formula, symmetry, theory, correction by AFQMC to the cohesive energy [eV per atom]
Ba1 O2 Sr1, R-3m, AFQMC on cohesion (against r²SCAN+rVV10), -0.26